Compound  System  Functional  Remark  Result
adsorbate-free TiN(100)  reaction CCTBA → CO* + C11H10Co2O5* (dissociative adsorption), 1.16 nm² cell  r2SCAN+rVV10  not checked against measurements  energy change on going from the separated reactants to the product -2.75 eV; reaction energy ΔE, separated reactants → product, at the most favorable site found -3.11 eV
F-Si(110) surface with each top Si atom singly terminated  etch step (*Si)(*SiF)SiF2 + F2(g) → (*SiF)SiF3 + *SiF (F2 breaking the Si-Si back bond; once the site has reacted with 1 F2), 1.25 nm² cell  r2SCAN+rVV10  not checked against measurements  E_rxn (product minus isolated reactants) -8.51 eV
the reaction tmeda* → CH3N(CH2)CH2CH2N(CH3)CH3* + H* on Al-terminated NiAl(100)  tmeda: tetramethylethylenediamine  RPBE//rev-vdW-DF2  not checked against measurements  reaction energy E_rxn, non-interacting separate adsorbates -0.55 eV
vitreous MgSiO3  reaction Mg-O + HCl → Mg-Cl + H-O of one molecule with one Mg-O bond, at one 1.88 Å bond picked for a low product, with the attacked Mg bonded to 4 O, and the leaving O to 1 Si and 2 Mg at angles of 118° and 119° to the bond  PBE0-D3(BJ) on r2SCAN+rVV10 geometries  the same calculation in r2SCAN+rVV10 missed its lab check on reaction energies; a learned potential made the glass; other bonds change too; the search is unsure in glasses with a metal; the molecule splits at another bond first; the attacked bond doesn't fully break  product-state energy with the free molecule plus empty glass as the zero of energy (negative = more stable) -1.73 eV
elementary step CH2* → CH* + H* on the Si-precovered (7.6 per nm²) Si-terminated IrSi(011) surface, axes b < a < c  1.57 nm² cell  optB88-vdW//rev-vdW-DF2  not checked against measurements  reaction energy E_rxn, non-interacting separate adsorbates -0.43 eV
dimerized Si0.5Ge0.5(100)-(2×1) with all dimer atoms singly capped by fluorine  etch step (*Ge)(*GeF)(*Si)SiF + F2(g) → (*GeF)(*Si)SiF2 + *GeF (F2 breaking the Si-Ge back bond), at the Si that starts bonded to F at 1.59, Si at 2.35, Ge at 2.39 and Ge at 2.47 Å, whose 2.39 Å bond breaks, 1.22 nm² cell  RPBE//r2SCAN+rVV10  not checked against measurements; one random arrangement of the alloy  E_rxn (product minus isolated reactants) -5.53 eV
otherwise unpassivated Ge(001)-(2×1)  reaction AsH2* → AsH* + H* (decomposition of an adsorbed fragment; the group's H moves to a surface Ge atom that is bonded to its site, and its As atom bonds to a surface Ge atom that is bonded to its site) at neighbouring atoms of two dimers in one row (Ge-AsH2 and Ge-H), 2.56 nm² cell  r2SCAN+rVV10  not checked against measurements  E_rxn -0.22 eV; energy of reaction to the product, lowest-energy site found -0.73 eV
reaction Al(CH3CH(CH2)CH3)2* + CuI* → Al(CH3CH(CH2)CH3)2I* + Cu* on Al/Cu-terminated θ-CuAl2(101)  -  rev-vdW-DF2  this method puts whole depositions too far uphill  reaction energy E_rxn, non-interacting separate adsorbates 0.21 eV
monoclinic HfO2(-111) ALD starting surface with 2.3 terminal hydroxyls and 2.3 bridging hydroxyls (OH) per nm²  reaction O-H* + O-Hf(OtBu)3* → (O)2Hf(OtBu)2* + tBuOH (later ligand exchange; following O-H* + Hf(OtBu)4 → O-Hf(OtBu)3* + tBuOH; the grafted Hf is bonded to two O of the surface), 1.31 nm² cell  r2SCAN+rVV10  not checked against measurements; may be largely strain; other bonds change too  reaction energy with products at infinite separation 2.16 eV; desorption energy of the gas-phase product 0.91 eV
(100)-oriented LiF surface  ligand transfer F* + Hhfac → hfac* + HF, which hands hfac to a top Li atom (originally bonded to 5 F), 1.18 nm² cell  r2SCAN+rVV10  not checked against measurements; the product has a lower form  reaction energy ΔE = E(separated products) − E(separated reactants) 1.11 eV
SiH2Cl2* → SiH2Cl* + Cl* on O-precovered, Si-terminated tetragonal WSi2(112) (12.9 O/nm²)  1.24 nm² cell  rev-vdW-DF2  not checked against measurements; the surface itself rearranges; may include a further rebuilding of the surface  reaction energy E_rxn, non-interacting separate adsorbates -0.31 eV
the reaction HCl* → Cl* + H* on Ni/Si-terminated NiSi(111) precovered with 6.9 Cl per nm²  1.16 nm² cell  optB88-vdW//rev-vdW-DF2  not checked against measurements; the layer rearranges into a higher form than its reference, and a lower one may exist  reaction energy E_rxn, non-interacting separate adsorbates -0.41 eV